DFT results

1. Ta2W2Se7Te [Pm], Nb substituting for Ta (next to 6 Se), 12.5% Nb: r2SCAN+D3(BJ) unit-cell parameter a 5.906 angstrom, b lattice parameter 3.408 angstrom, lattice parameter c 13.06 angstrom, average distance from the impurity site to the 6 nearest atoms 2.587 angstrom, per-atom volume change ΔV/V_0 -0.013 %
2. Ta5Nb3N12 [Pm]: HISS (remark: doubtful: the cells may differ in a second way, such as a distortion that only some of them made, so their differences needn't come from the stated change) electronic density of states near the Fermi level (within about 0.4 eV) 0.176 states/eV per atom